First-principles data

r2SCAN+D3(BJ) run on Ga2SeS (space group Cm) finished: polycrystalline shear modulus in the Voigt-Reuss-Hill approximation = 20.78 GPa, polycrystalline Young's modulus (Hill) = 51.52 GPa, formation energy referenced to the R3m phases of GaSe and GaS = 4.962 meV atom⁻¹, Hill-averaged Poisson ratio = 0.240
MACE-MPA-0 (machine-learned potential) run on TaCo5Al4 (space group P4/mmm) finished: K0 = 193 GPa
hybrid DFT (HSE06) run on CaMg2PBi (space group P3m1), (11-20)-oriented surface, thickness t = 6.7 Å finished: E_surf = 0.69 J/m²
r2SCAN+rVV10 run on Rh8In (space group I4/mmm) (remark: doubtful: it includes the strain energy of another functional's geometry) finished: ΔHf = -0.04 eV atom⁻¹
r2SCAN+rVV10 run on ScInAl2N4 (space group C2/m), (010)-oriented surface, thickness t = 6.1 Å finished: IP = 4.42 eV
hybrid DFT (HSE06) run on Na2CdSiSeS3 (space group Cm) finished: cell volume per atom = 21.9 Å³/atom
rev-vdW-DF2 run on VPd12 (space group Im-3), platinum on the palladium site, doped with 4.17% platinum finished: electronic DOS in a window of about ±0.4 eV centered on the Fermi energy = 1.266 states/eV per atom
LAK run on ZrNbV4 (space group F-43m), titanium on the zirconium site, substituted fraction x = 1/4 finished: electronic DOS in a window of about ±0.4 eV centered on the Fermi energy = 1.616 states/eV per atom
DFT (PBEsol) run on Hf5Si3 (space group P63/mcm), tungsten on the silicon site, substituted fraction x = 1/12 finished: substitution energy = 3.32 eV
DFT (PBEsol) run on Ti4TaN4 (space group I4/m), tungsten on the titanium site, substituted fraction x = 1/16 finished: electronic DOS in a window of about ±0.4 eV centered on the Fermi energy = 0.408 states/eV per atom
PET-MAD-S 1.6 (machine-learned potential) run on ScGa2AlN4 (space group Pm) finished: ΔHf = -1.18 eV atom⁻¹
DFT (PBEsol) run on Cs3AgO (space group P63/mmc) finished: mean high-frequency relative permittivity = 5.446, orientationally averaged refractive index in the long-wavelength limit = 2.334
optB88-vdW run on TaWSSe3 (space group P-6m2), vanadium on the tantalum site, substituted fraction x = 1/6 finished: electronic DOS in a window of about ±0.4 eV centered on the Fermi energy = 0.376 states/eV per atom, spin polarisation of the electronic states near the Fermi level = -4.02 %, total spin magnetic moment of the cell = 2.042 Bohr magnetons, largest local magnetic moment (spin contribution) = 1.113 Bohr magnetons
DFT (PBEsol) run on Cu2BiO4 (space group C2/c), selenium on the bismuth site, substituted fraction x = 1/4 (remark: doubtful: it relaxed to a cell whose proportions differ from the given one's by over 8%) finished: electronic DOS in a window of about ±0.4 eV centered on the Fermi energy = 0.431 states/eV per atom, spin polarisation of the electronic states near the Fermi level = 5.98 %, total spin magnetic moment of the cell = 2.623 Bohr magnetons, largest local magnetic moment (spin contribution) = 0.424 Bohr magnetons
PET-MAD-S 1.6 (machine-learned potential) run on Sr2MgZn4Si3 (space group P-4m2), neutral nitrogen at an interstitial site, relative to the pure elements, supercell of 30 atoms finished: formation energy = -0.38 eV
MS1 run on SrCaAg2As2 (space group P-3m1), (11-20)-oriented surface, thickness t = 11.1 Å (remark: doubtful: the gap is so narrow that the bands may be crossed or inverted) finished: calculated electronic band gap = 0.06 eV